## Sr4ZnCdSi4O2S12 (space group P-4), +2% uniaxial strain along [100]
r2SCAN results
conduction-band effective mass: 0.39 m0